{"formula": "B19 VPt", "sg": "Pmma", "case": "(001) surface, 4.7 Å film", "xc": "BEEF-vdW", "remark": "doubtful: it includes the strain energy of another functional's geometry", "surface energy γ [J m-2]": 1.9}
{"formula": "Sc5SbSe4", "sg": "Immm", "case": "(010) surface, 9.7 Å film", "xc": "r2SCAN+SOC", "remark": "doubtful: it includes the strain energy of another functional's geometry", "surface energy γ [J m-2]": 0.9}
{"formula": "molybdenum monoarsenide", "sg": "P-6m2, no. 187", "case": "(11-20) facet, film 5.0 angstroms in thickness", "xc": "r2SCAN", "surface energy γ [J m-2]": 1.5}
{"formula": "Fe2CoGe", "sg": "F-43m, no. 216", "case": "(110) facet, film 4.0 angstroms in thickness", "xc": "HSE06", "remark": "doubtful: it includes the strain energy of another functional's geometry", "surface energy γ [J m-2]": 1.3}
{"formula": "TiTa2NbMo4", "sg": "R-3m, no. 166", "case": "(11-20) facet, film 9.0 angstroms in thickness", "xc": "MACE-MPA-0 (machine-learned potential)", "surface energy γ [J m-2]": 2.6}
{"formula": "IrSn4", "sg": "P4/nbm", "case": "(100) surface, 6.3 Å film", "xc": "PBEsol", "surface energy γ [J m-2]": 0.7}
{"formula": "AuSbS2", "sg": "P-1, no. 2", "case": "(010) facet, film 11.6 angstroms in thickness", "xc": "HSE06", "remark": "doubtful: it includes the strain energy of another functional's geometry", "surface energy γ [J m-2]": 0.3}
{"formula": "Sc2Zr3C4", "sg": "C2/m", "case": "(001) surface, 14.1 Å film", "xc": "PBEsol", "surface energy γ [J m-2]": 1.5}
{"formula": "Mo2CoNiSi2", "sg": "R3m", "case": "(11-20) surface, 3.9 Å film", "xc": "HSE06", "remark": "doubtful: it includes the strain energy of another functional's geometry", "surface energy γ [J m-2]": 2.1}
{"formula": "Ag3CuAl3", "sg": "I4mm, no. 107", "case": "(110) facet, film 4.2 angstroms in thickness", "xc": "PBEsol", "surface energy γ [J m-2]": 1.1}
{"formula": "TiV2Si6", "sg": "C222, no. 21", "case": "(001) facet, film 6.4 angstroms in thickness", "xc": "HSE06", "remark": "doubtful: it includes the strain energy of another functional's geometry", "surface energy γ [J m-2]": 2.1}
{"formula": "TbCuGe", "sg": "P63mc, no. 186", "case": "(11-20) facet, film 4.2 angstroms in thickness", "xc": "PBEsol", "surface energy γ [J m-2]": 1.5}
{"formula": "CsCl-type CsH", "sg": "Pm-3m", "case": "(110) surface, 7.9 Å film", "xc": "r2SCAN+D3(BJ)", "remark": "doubtful: it includes the strain energy of another functional's geometry", "surface energy γ [J m-2]": 0.3}
{"formula": "InAl3P2Sb2", "sg": "P3m1", "case": "(11-20) surface, 4.2 Å film", "xc": "HSE06", "surface energy γ [J m-2]": 0.5}
{"formula": "RbUAuSe3", "sg": "Cmcm, no. 63", "case": "(110) facet, film 7.9 angstroms in thickness", "xc": "r2SCAN", "remark": "doubtful: it includes the strain energy of another functional's geometry", "surface energy γ [J m-2]": 0.5}
{"formula": "Ca2BiF", "sg": "P21/c, no. 14", "case": "(001) facet, film 10.3 angstroms in thickness", "xc": "HSE06", "surface energy γ [J m-2]": 0.3}